First-principles data

HSE06 gives PdFeOTe [P4/nmm] (1.5 GPa) a calculated Eg of 0.00 eV.
HISS gives MnIrBr6 [R-3] (remark: doubtful) a calculated Eg of 0.78 eV.
LDA predicts that LiInSSe [I2₁2₁2₁] (-1.5% uniaxial deformation along [100]) has a calculated Eg of 1.75 eV.
HSE06 gives SrHg3Ga [I4mm] a calculated Eg of 0.00 eV.
AM05 gives NiNb [P2₁/m] a calculated Eg of 0.00 eV.
HSE06 predicts that PtCuAgSb [F4̄3m] has a calculated Eg of 0.00 eV.
HSE06 predicts that ScTiPt₄Al₂ [P4/mmm] (lattice parameters set to ScTiNi₄Al₂ values) has a calculated Eg of 0.00 eV.
HSE06 predicts that TaRhIrAl [Pmmm] has a calculated Eg of 0.00 eV.